Simulation summary

Li_Ga-H_i in wurtzite gallium mononitride in No. 186 (charge +1, spin 1, about Cs symmetry, nucleus: Ga with 4 N at 1.91 to 1.96 Å, 3.84 Å from the atom with the most spin, mean of 2 alike) was studied in PBEsol on HSE06 geometries (remark: the isotropic part lacks core polarization), where its ⁶⁹Ga isotropic hyperfine coupling equals -14.2 MHz and its Ga-69 dipolar hyperfine constant A_dip (A∥ = A_iso + 2A_dip) equals 1.03 MHz.